DFT (PBEsol) predicts that ZrNi4Zn (space group F-43m) has a volume of 12.4 Å³/atom.
HSE06@PBE predicts that a sheet of TlGaSSe has a calculated smallest direct gap of 1.350 eV.
revTPSS predicts that wurtzite Si0.5Ge0.5 has a volume of 21.5 Å³/atom.
PET-OMat-S (machine-learned potential) gives Cs2CdSe2O6 (space group R-3m) (+0.75% biaxial strain in the (10-10) plane) an energy relative to the unstrained cell of 0.348 meV/atom and a mean in-plane stress, positive in tension of 0.377 GPa.
PET-OMat-S (machine-learned potential) gives AlBiGa2P4 (space group Pm) a shear modulus (Hill average) of 21.53 GPa, a Young's modulus (Hill average) of 56.68 GPa, a Poisson's ratio (Hill average) of 0.316, a longitudinal speed of sound in a polycrystal of 4.234 km/s, a transverse speed of sound in a polycrystal of 2.194 km/s and an elastic Debye temperature of 256.5 K.
DFT (PBE) gives half-Heusler FeSbTi a net moment of 0.29 μB/atom.
DFT (PBEsol) gives CdS (space group P63mc) (+1.5% axial strain in the [0001] direction) an energy relative to the unstrained cell of 1.119 meV/atom and a uniaxial stress, positive in tension of 1.063 GPa.
DFT (LDA) gives gamma-CMo (space group P-6m2) (-1% axial strain in the [0001] direction) a density of states within about 0.2 eV of the Fermi level of 0.209 states/eV per atom, a mean Fermi velocity of 5.887 10⁵ m/s, an energy relative to the unstrained cell of 2.913 meV/atom and a uniaxial stress, positive in tension of -8.701 GPa.
DFT (PBEsol) predicts that CTi2 (space group R-3m) (biaxially strained by -0.5% in the (10-10) plane) has a density of states within about 0.2 eV of the Fermi level of 0.598 states/eV per atom, a mean Fermi velocity of 2.987 10⁵ m/s, an energy relative to the unstrained cell of 0.979 meV/atom and a mean in-plane stress, positive in tension of -1.517 GPa.
rSCAN gives rock-salt LaS (space group Fm-3m) (P = 0.5 GPa) a density of states within about 0.2 eV of the Fermi level of 0.543 states/eV per atom and a mean Fermi velocity of 7.377 10⁵ m/s.
rev-vdW-DF2 gives BiGe2SbSe5 (space group R3m) (biaxially strained by +1% in the (0001) plane) an energy relative to the unstrained cell of 1.135 meV/atom and a mean in-plane stress, positive in tension of 0.821 GPa.
revPBE gives AlGaN3Y (space group Cc) a calculated band gap of 2.47 eV.